Ta2RuCo2Ni3 (Amm2, no. 38) was studied in rev-vdW-DF2 (remark: doubtful: it includes the strain energy of another functional's geometry), where its energy of mixing ΔE_mix (reference states: Ta2RuCo5 and Ta2RuNi5, both in space group Cmmm) equals 0.206 meV/atom.